Simulation summary

Formula	Case	Method	Remark	Result
clean Co(0001)	surface Co atom (bonded to H and 9 Co; level with the adsorbate-free surface's top heavy atom; one of 4 alike) beside reacted SiH2Cl2 (split into Cl2Si (on Co) and 2 × H (on Co)), areal coverage of 1.19 per square nanometer	r2SCAN ΔSCF on r2SCAN+rVV10 geometries	its lab check passed, but had no case like this; other products may be lower; about the mean of a spin-split line	Co 2p3/2 chemical shift referenced to the substrate's own Co 2p3/2 line -0.03 eV; initial-state Co 2p3/2 chemical shift referenced to the substrate signal -0.05 eV; core-hole screening contribution to the Co 2p3/2 BE shift relative to the substrate signal 0.02 eV
adsorbate-free (111) surface of CoSi2 with Si/Co/Si as its top three atomic layers	surface Co atom (bonded to 7 Si, and to Cl of the adsorbate; 0.5 Å below the adsorbate-free surface's top heavy atom; one of 2 alike) beside reacted SiCl4 (split into Cl2Si (on Co) and 2 × Cl (on Co and Si)), areal coverage of 0.91 per square nanometer	PBEsol ΔSCF on r2SCAN+rVV10 geometries	its lab check passed, but had no case like this; other products may be lower	Co 2p3/2 chemical shift referenced to the substrate's own Co 2p3/2 line -0.23 eV